{"compound": "InGaZnO₄ in the amorphous phase", "system": "Zn atom (bonded to 3 O; 3.21 Å from the defect) at an O vacancy holding one H (charge +1; as H on metal; the missing O was bonded to 2 Ga and 1 Zn; nearest metals Zn at 2.2 Å, Ga at 2.2 Å, Ga at 2.4 Å, Zn at 2.8 Å and Ga at 3.2 Å)", "method": "LAK on r2SCAN geometries", "remark": "such values missed their lab check; a learned potential made the glass", "electric quadrupole interaction constant C_Q(⁶⁷Zn) [MHz]": 52.4}
{"compound": "(0001) surface of α-quartz (SiO₂) with 9.7 geminal silanol groups per nm²", "system": "C atom (in C12H33HfN4; bonded to 2 H, N and C; C-N 1.45 Å, C-C 1.53 Å; one of 3 alike) of reacted Hf(NEtMe)4 (turned into C12H33HfN4 (with H from the slab, on O)), coverage = 0.70/nm2", "method": "r2SCAN on r2SCAN+rVV10 geometries", "remark": "other products may be lower", "ground-state partial charge on C from Bader analysis [e]": 0.42, "Bader charge on core-ionised C, counting the hole's positive charge [e]": -0.71, "screening electrons gained by the adsorbate with the core hole (Bader count, which overstates charge transfer)": 0.07, "range of initial-state C 1s core-level shifts among like atoms (max − min) [eV]": 0.10}
{"compound": "unsupported 8-cation-layer (110) slab cleaved from ferroelectric o-HfO₂ (Pca21)", "system": "polar axis [001], H₂O-covered surfaces (2 H₂O/36 Å² each)", "method": "r2SCAN+rVV10", "remark": "the same calculation in HSE06 missed its lab check; sensitive to the arrangement of H; the k-mesh can miss a band edge", "IE from the bulk valence band edge (two-face mean) [eV]": 6.76}
{"compound": "Si(100)-(2×1) with the dangling bond of each dimer atom saturated by H", "system": "band of the Si-Cl stretch of Cl bonded to Si (mixed with the Si-Si stretch of Si bonded to three Cl and Si; one mode per cell) at the reacting site after the step Si-H* + SiCl4 → Si-SiCl3* + HCl, 1.2 nm² supercell", "method": "PBEsol", "remark": "the product may have lower forms", "harmonic frequency ω [cm^-1]": 539}
{"compound": "the reaction N2H4* → NH2NH* + H* on Ru(0001) precovered with 11.8 O per nm²", "system": "1.02 nm² cell", "method": "optB88-vdW//rev-vdW-DF2", "remark": "not checked against measurements", "reaction energy for separately adsorbed reactants and products [eV]": 0.23}